crystal & space group & case & functional & r2SCAN-calculated critical temperature for superconductivity at a hole doping level of 0.1 per atom [K] & anisotropic T$_c$ at a doping of 0.1 holes per atom (r2SCAN) [K] & r2SCAN electron-phonon coupling constant λ at a doping of 0.1 holes per atom & logarithmic average frequency of the Eliashberg function α²F(ω) from r2SCAN with 0.1 doped holes per atom [meV] \\
\hline
AgBS2 & I-42d & carriers: holes, per-atom: 0.1 & DFT (r2SCAN) & 4.1 & 4.8 & 0.66 & 14.7 \\
cubic Ge$_3$P$_4$ & P-43m & carriers: holes, per-atom: 0.1 & DFT (r2SCAN) & 3.7 & 4.0 & 0.64 & 13.7 \\
orthorhombic CdMgSb$_4$ & F222 & carriers: holes, per-atom: 0.1 & DFT (r2SCAN) & 7.6 & 7.7 & 1.22 & 6.9 \\
cinnabar-type HgSe & P3121 & carriers: holes, per-atom: 0.1 & DFT (r2SCAN) & 0.2 & 0.2 & 0.41 & 4.1 \\
trigonal Mg$_3$Ge$_3$Se$_4$S$_2$ & P-3m1 & carriers: holes, per-atom: 0.1 & DFT (r2SCAN) & 16.1 & 15.8 & 1.60 & 10.3 \\
cubic BiMg$_6$SbN$_2$ & Fm-3m & carriers: holes, per-atom: 0.1 & DFT (r2SCAN) & 4.6 & 5.8 & 0.56 & 25.1 \\
rhombohedral InYTe$_2$ & R-3m & carriers: holes, per-atom: 0.1 & DFT (r2SCAN) & 1.5 & 1.6 & 0.61 & 6.1 \\
B3AsSe2 & R3m & carriers: holes, per-atom: 0.1 & DFT (r2SCAN) & 4.3 & 4.7 & 0.50 & 37.6 \\